First-principles data

formula  symmetry  system  theory  calculated band gap [eV]
Pt3AlNi4  Pmm2  -  PBEsol+DMFT  0.00
LuLiSn2  P4/nmm  -  optB88-vdW  0.00
CaV2O6  C2/m  ε_biax = +2.4% in the (001) plane, all other strains zero  HSE  4.52
SbOBr2I  C2/m  -  HSE06+D3(BJ)  0.00